First-principles data

With r2SCAN with HSE06's shift, we obtain for a-SnO2–Ga2O3–In2O3 (83 mol% SnO2, 12.3 mol% Ga2O3, 4.7 mol% In2O3) (remark: a learned potential made the glass) a n at 633 nm of 2.061.